{"formula": "O vacancy near the interface of a SiO2 layer on top of Si3N4", "case": "2.6 Å into the amorphous SiO2 from interface 2, at a site bonded to 2 Si", "xc": "HSE06", "remark": "one site in one model; shallow levels aren't counted", "q(E_F = E_VBM), a-Si3N4 [e]": 2, "stable charge state at the CBM of amorphous Si3N4 [e]": 0.00}